Simulation summary

At the DFT-PBEsol level, Hf3CN2 (P2/m) (+1% biaxial strain in the (100) plane) shows a volume of 11.8 Å³ per atom. According to DFT-r2SCAN, a two-dimensional (2D) nanosheet of MoSTe has a theoretical smallest direct gap of 1.460 eV.